## sodium-substituted bulk Zn0.67Mg0.33O in the graphite-like hexagonal phase (sheets held planar, 4.17% of cations substituted, compensated by removing 2.08% of the oxygen), zero pressure, one Zn30Mg16Na2O47 SQS
DFT-PBEsol results
remark: not checked against measurements
unit-cell edge length a: 3.467 Å
lattice constant c: 4.348 Å